Simulation summary

BaSrMgTe3 in #62 was studied in r²SCAN+rVV10, where its elastic constant C44 equals 20.6 GPa, its elastic constant C55 equals 20.0 GPa and its elastic constant C66 equals 27.5 GPa.
Ca5Pt2Au in #140 was studied in DFT (r2SCAN), where its Im ε_inter at ħω = 0.5 eV equals 53, its Im ε_inter at ħω = 0.75 eV equals 32, its Im ε_inter at ħω = 1 eV equals 29, its Im ε_inter at ħω = 1.25 eV equals 22, its Im ε_inter at ħω = 1.5 eV equals 18 and its Im ε_inter at ħω = 2 eV equals 13.